First-principles data

hexagonal MoTe₂, Gd_Mo defect; r2SCAN+rVV10 with HSE06 band edges (remark: this method missed its lab check); most positive thermodynamically stable charge state 0.00 e
ZB GaAs, C_As–v_As complex, charge +1, spin 1/2, about Cs symmetry, nucleus: Ga with 4 As at 2.45 to 2.48 Å, 4.0 Å from the atom with the most spin, mean of 2 alike; HSE (remark: this charge is never the stable one); Voronoi atomic spin population ρ 0.015 electrons; s-projected spin magnetization within the atom's PAW sphere 0.004 electrons; PAW-sphere p spin population of the atom 0.007 electrons; d-projected spin magnetization within the atom's PAW sphere 0.002 electrons
PdSi (Pnma), MnP-type structure, axes b < a < c, in shear on (001) along [010], other stresses relaxed; r²SCAN (remark: the structure may change to another form before the highest stress; past the first instability in r2SCAN); stiffness of the softest long-wavelength acoustic mode at a shear strain of 17.5% 6.1 GPa; stiffness of the softest long-wavelength acoustic mode at a shear strain of 21% 18.0 GPa; stiffness of the softest long-wavelength acoustic mode at a shear strain of 24.5% 13.2 GPa
amorphous In-Ga mixed oxide with a molar In-to-Ga ratio of 1:5, Ga atom (bonded to 4 O; 2.92 Å from the defect) at an O vacancy holding one H (charge -1; as H on metal; the missing O was bonded to 3 Ga; nearest metals Ga at 1.8 Å, Ga at 1.8 Å, Ga at 2.0 Å, Ga at 3.3 Å and Ga at 3.6 Å); LAK on r2SCAN geometries (remark: such values missed their lab check; a learned potential made the glass; metals trap two of the electrons, and in HSE06 such forms are almost never as stable as charge +1); ⁷¹Ga NMR quadrupolar coupling parameter C_Q -25.8 MHz
amorphous 5:1:6 indium-gallium-zinc oxide, O atom (bonded to 1 In and 3 Zn; 3.10 Å from the defect) at an O vacancy (charge +2; the missing O was bonded to 4 Zn; nearest metals Zn at 2.5 Å, Zn at 2.6 Å, Zn at 2.6 Å, Zn at 2.9 Å and Zn at 3.0 Å); HSE06 on r2SCAN geometries (remark: such values missed their lab check; a learned potential made the glass); NQCC C_Q for ¹⁷O -1.37 MHz
reaction Rh(EtCp)(cod)(g) + 9/2 CH3OH(g) → Rh(s) + 15/2 C2H4(g) + 9/2 HCHO(g), cod: 1,5-cyclooctadiene; r2SCAN+rVV10//rev-vdW-DF2 (remark: this method missed its lab check, putting depositions too far uphill); electronic energy change of the reaction, ΔE 8.75 eV; free energy change of the reaction at 200 °C, 1 bar of each gas 2.57 eV; free energy change of the reaction at 300 °C, 1 bar of each gas 1.47 eV; free energy change of the reaction at 400 °C, 1 bar of each gas 0.37 eV
In interstitial in a-In₂O₃, Fermi energy at midgap; HSE06 on r2SCAN geometries (remark: not checked against measurements; a learned potential made the glass); most stable charge state 3 e
Ruddlesden-Popper Ca5Zr4O13, stress-free, space group Cmc21; r2SCAN+rVV10 (remark: not checked against measurements); mean bond distance around Ca 2.406 Å; d_min of Ca bonds 2.251 Å; effective coordination number (ECoN) of Ca 5.9; maximum atomic displacement of Ca relative to its ideal position 0.43 Å; mean bond distance around Zr 2.099 Å; d_min of Zr bonds 2.070 Å